HSE12s run on hexagonal close-packed Pb, C2/m starting geometry (remark: doubtful: it includes the strain energy of another functional's geometry) finished: energy relative to fcc = 22.06 meV/atom
RPA@r2SCAN run on Al [Im-3m] finished: energy relative to fcc = 112.4 meV/atom